Computed values

- AgInSe2 (R3m), (11-20) surface, 8.6 Å film: hybrid DFT (HSE06) (remark: doubtful: this k-mesh is coarse for a metal) valence band maximum below the vacuum level 6.07 eV
- L12 Fe3Ge, Sn substitutional on Fe (Sn_Fe), with 16.7% tin: PBEsol+DMFT max. long-lived d moment (PM state) 2.356 μ_B, max. d-shell μ_inst 2.600 μ_B
- PdNiGe (P4/nmm): DFT (r2SCAN) mean density of states in a window of roughly ±0.4 eV centred on EF 0.209 states/eV per atom
- Sr3Ti2RuO9 (Cmmm), V substituting for Ti, 1 in 4: MS1 (remark: doubtful) mean density of states in a window of roughly ±0.4 eV centred on EF 0.121 states/eV per atom, spin polarisation near the Fermi level -57.05 %, total spin moment per cell 3 μ_B, maximum local spin moment 1.266 μ_B